First-principles data

(100)-oriented ordered Ga0.8Al0.2P surface in Imm2, 3.9 Å thin film; r2SCAN meta-GGA; surface energy 0.74 J/m2
post-perovskite CaPtO3, neutral missing Pt atom, 30-atom supercell, elemental reference states; DFT (PBE); formation energy E_f 3.74 eV
Ba3EuO4 in Pm-3m; MACE-MPA-0 (machine-learned potential); bulk modulus K 70 GPa
(110)-oriented rock-salt LaSb surface in Fm-3m, 9.1 Å thin film; DFT (PBE); E_vac − E_F 3.51 eV
GeSi7 in R3, neutral Si vacancy (site 1 of 3), 32-atom cell, Ge-rich; PET-OMAD-S (machine-learned potential); formation energy E_f 1.52 eV
InGaScAlO6 in R3; DFT (PBEsol) (remark: doubtful); direction-averaged hole mass m_h (harmonic mean) 3.008 m_e
Li2AgCl3 in Immm, neutral Cl interstitial, 30 atoms per supercell; DFT (PBEsol) (remark: doubtful); total magnetization of the cell 0.979 μ_B; maximum local spin moment 0.127 μ_B
Ti2CoNi3Si6 in Amm2; r2SCAN meta-GGA (remark: doubtful: the average over energy may be far from the value at the Fermi level itself, and can even change the other way); density of states within about 0.4 eV of the Fermi energy 0.285 states/eV per atom
Ba2CaWS6 in I4/m; DFT (PBEsol); calculated widest DOS gap near the Fermi level E_F 0.290 eV; calculated energy of the lowest unoccupied state relative to the highest occupied state 0.290 eV
(010)-oriented ordered Mg0.25Zn0.75O surface in Amm2, 11.9 Å thin film; WC (remark: doubtful: it includes the strain energy of another functional's geometry); surface energy 2.91 J/m2
(110)-oriented TiPtSi surface in F-43m, 6.3 Å thin film; DFT (PBE); mean NN distance 2.481 Å; slab thickness between the outermost nuclei 4.231 Å; minimum nearest-neighbour distance 2.426 Å
bcc Fe in Im-3m, (111) surface, 4.0 Å film; RPBE; density of states within about 0.2 eV of the Fermi energy 1.151 states/eV per atom; electron spin polarization in an energy window around E_F -7.98 %; maximum local spin moment 2.791 μ_B